{"formula": "monoclinic Ga2O3", "case": "defect pair of F on the O site and H at an interstitial site (F_O–H_i), charge 0, at a 3-fold site of O, C1 symmetry, local vibrational mode: the 2nd highest of 3, mainly a stretch of Ga-H", "xc": "RPBE at r2SCAN's lattice", "harmonic frequency ω [1/cm]": 1338}
{"formula": "dissociation of SiCl3OC(CH3)(CHC(CH3)(O))* into SiCl2OC(CH3)(CHC(CH3)(O))* and Cl* on Si-terminated PtSi(011) (lattice parameters b < a < c)", "xc": "r2SCAN+rVV10//rev-vdW-DF2", "remark": "the same calculation in rev-vdW-DF2 missed its lab check; a lower, chelated state may have been missed", "ETS − EIS, with the adsorbed reactant as initial state [eV]": 0.96}
{"formula": "amorphous WO3 with 4.1 OH/nm² (model of the native oxide on W)", "case": "reaction O-H* + Hf(NMe2)4 → O-Hf(NMe2)3* + HNMe2 (with further changes of bonds; Hf(NMe2)4 = tetrakis(dimethylamido)hafnium), 1.46 nm² supercell, gas pressure 10 Pa", "xc": "transition-state theory on optB88-vdW//r2SCAN+rVV10", "remark": "r2SCAN+rVV10 missed its lab check on sticking probabilities; an upper limit; from a constrained structure, not a true saddle; one patch of a glass that a learned potential made; with estimated vibrations", "log10 of the first-order rate constant for reaction of the adsorbed species, in s⁻¹, at 250 °C": 5.1}
{"formula": "AlN (wurtzite), Ca content 16.7% and Hf content 16.7% of cation sites", "case": "film orientation (0001), 0% biaxial strain, Al32Ca8Hf8N48 simulation cell, one quasi-random structure", "xc": "r2SCAN+rVV10", "remark": "this method missed its lab check", "ordinary component of the high-frequency dielectric tensor, E ⊥ c": 4.95, "ion-clamped dielectric constant parallel to c": 5.12}
{"formula": "Ti5Si3", "sg": "P63/mcm", "xc": "rev-vdW-DF2", "remark": "not checked against measurements", "temperature-dependent free energy of formation evaluated at 200 °C in the harmonic approximation [eV per atom]": -0.745, "temperature-dependent free energy of formation evaluated at 300 °C in the harmonic approximation [eV per atom]": -0.741, "temperature-dependent free energy of formation evaluated at 400 °C in the harmonic approximation [eV per atom]": -0.737}
{"formula": "reaction H2* + F* → HF* + H* on Si/Ti-terminated C54-TiSi2(131) (axes a < b < c)", "xc": "rev-vdW-DF2", "remark": "this method missed its lab check", "barrier height from the separately adsorbed reactants [eV]": 1.51}
{"formula": "MoCl5 adsorbed on Si-terminated tetragonal MoSi2(112) precovered with 16.9 Si per nm²", "case": "1.24 nm² cell", "xc": "rev-vdW-DF2", "remark": "this method missed its lab check on clean surfaces; the surface itself rearranges; the layer rearranges into a lower form than its reference; the layer has a lower arrangement that the search missed", "adsorption energy (negative values indicate binding) [eV]": -3.11}
{"formula": "gas-phase dissociative ionization e⁻ + Mo(PhEt)(CO)2 → Mo(CO)2⁺ + PhEt + 2 e⁻", "case": "PhEt: ethylbenzene", "xc": "ωB97M-V//ωB97X-D3(BJ)", "remark": "not checked against measurements; far from the other functionals", "Eth (thermochemical, 0 K) [eV]": 9.70}